Simulation summary

crystal	system	functional	remark	result
N-decorated O vacancy near the interface of amorphous Al2O3 on amorphous InGa3Zn2O8	d_int = 1.1 Å (in a-InGa3Zn2O8, from interface #1)	r²SCAN	one site in one model; a metastable level in HSE06; the glass itself may hold the carrier; includes a wider rearrangement of the stack; the same calculation in HSE06 missed its lab check	transition level above valence band of amorphous InGa3Zn2O8 (+3/+2) 1.09 eV; transition level above valence band of amorphous InGa3Zn2O8 (+2/+1) 1.49 eV; transition level above valence band of amorphous InGa3Zn2O8 (+1/0) 1.30 eV
Mg on Ga's site with added H near the interface of amorphous HfO2 on amorphous InGa3Zn2O8	2.9 Å into the amorphous InGa3Zn2O8 from interface 1	TASK	one site in one model; the same calculation in HSE06 missed its lab check	transition level above valence band of amorphous InGa3Zn2O8 (+2/0) 0.24 eV